Within transition-state theory on optB88-vdW//r2SCAN+rVV10 (no better than guessing on published processes), the initial uptake of bis(tert-butylimido)bis(dimethylamido)molybdenum with no inhibitor on Mo(110) (bare) versus β-phase Si3N4(0001) terminated by OH at 6.0 per nm² and NH at 6.0 per nm² (precursor at 10 Pa) (remark: r2SCAN+rVV10 missed its lab check on sticking probabilities; first steps on ideal surfaces, not a film's selectivity; the slab has a lower form; this approach missed its lab check on selectivity; uptake on Mo(110) may be too high) is found to have a log10 of the uptake rate on Mo(110) over that on hydroxylated Si3N4 (150 °C) of 0.0, a log10 of the uptake rate on Mo(110) over that on hydroxylated Si3N4 (250 °C) of 0.0 and a log10 of the uptake rate on Mo(110) over that on hydroxylated Si3N4 (350 °C) of 0.1.